First-principles data

Formula & System & Functional & Remark & Result \\
\hline
β-Si3N4(0001) with 6.0 Cl and 6.0 NH per nm² & recoil ejection of Cl from the surface, chlorine at the very top of the slab, attached through 1 Cl–Si bond, recoiling perpendicularly outward, 0 K, 1.50 nm² cell & PBEsol on r2SCAN geometries & not checked against measurements & energy to remove a neutral Cl atom to infinity without relaxation 5.10 eV \\
OH/H-terminated Si(100)-(2×1) (one of each per dimer, all OH on the same side of the row) after replacement of 0.8 OH per nm² by F & recoil ejection of F from the surface, primary knock-on atom F, 0.59 Å deeper than the outermost atom, 1 F–Si bond to the slab, directed along the normal toward vacuum, 1.18 nm² cell, 0 K & PBEsol on r2SCAN geometries & the same calculation in r2SCAN missed its lab check on differences between elements' cohesive energies & energy to remove a neutral F atom to infinity without relaxation 6.21 eV \\
α-quartz SiO2(0001) with 9.7 F per nm² & recoil ejection of SiF2 from the surface, whole SiF$_{2}$ group kicked along the outward surface normal, 2 Si–O bonds to the surface, group's Si atom 1.29 Å below the topmost atom, 1.44 nm² cell, 0 K & r²SCAN & not checked against measurements & unrelaxed removal energy of neutral SiF$_{2}$ (all atoms fixed) 10.53 eV \\
rearranged form of bare monoclinic HfO2(001) & recoil ejection of O from the surface, kick along the outward normal to the O atom, which has 2 O-Hf bonds to the surface and is outermost, 1.06 nm² cell at 0 K & RPBE on r2SCAN geometries & not checked against measurements & energy to remove a neutral O atom to infinity without relaxation 9.10 eV \\
hydrogen-terminated Si$_{0.5}$Ge$_{0.5}$ (100)-(2×1) with singly capped dimer atoms, modified by adding 4.9 × 10¹⁴ cm⁻² of HF & recoil ejection of F from the surface, fluorine at the very top of the slab, attached through 1 F–Si bond, recoiling perpendicularly outward, 0 K, 1.22 nm² cell & PBEsol on r2SCAN geometries & not checked against measurements & energy to remove a neutral F atom to infinity without relaxation 7.05 eV \\